Computed values

Calculations on CuGaSeS [Cc] with r2SCAN meta-GGA yield a mean on-site interatomic force constant (IFC) for Cu of 65 N/m, a mean on-site interatomic force constant (IFC) for Ga of 162 N/m, a mean on-site interatomic force constant (IFC) for Se of 151 N/m and a mean on-site interatomic force constant (IFC) for S of 161 N/m.
With r2SCAN meta-GGA, we obtain for wurtzite beryllium selenide a volume of 17.2 Å³/atom.
Calculations on β-potassium ditelluride with HSE06+SOC yield a S (undoped, τ ∝ 1/DOS, 600 K) of -593 μV K⁻¹ and a S (undoped, τ ∝ 1/DOS, 900 K) of -462 μV K⁻¹.
Calculations on AgCuNiF6 [#163] with r2SCAN+U yield a phonon free energy at 50 K of 47 meV per atom, a phonon free energy at 100 K of 45 meV per atom, a phonon free energy at 200 K of 32 meV per atom, a phonon free energy at 298 K of 9 meV per atom, a phonon free energy at 600 K of -99 meV per atom and a phonon free energy at 1000 K of -300 meV per atom.